Calculated properties

GFN1-xTB (tight binding) predicts that Si5C3Ge2 (I-4m2) has an average DOS within approximately ±0.2 eV of the Fermi level of 0.101 states/eV per atom.
DFT (PBE) predicts that Na2LiF3 (P-3m1) (-1% (0001) biaxial strain) has a cell length a of 3.139 Å, a lattice parameter c of 7.892 Å, a mass per unit volume of 2.710 g/cc, a mean nearest-neighbour (NN) spacing of 2.216 Å, a minimum distance from F to its nearest neighbors of 2.138 Å and a maximum first-shell F–neighbour separation r_max of 2.295 Å.
DFT (PBEsol) predicts that PbSnHf2O6 (P4/mmm) (remark: doubtful) has an E_f of -2.48 eV/atom.
LAK predicts that TaNb2N3 (C2/m) (at 10 GPa) has an average DOS within approximately ±0.4 eV of the Fermi level of 0.354 states/eV per atom.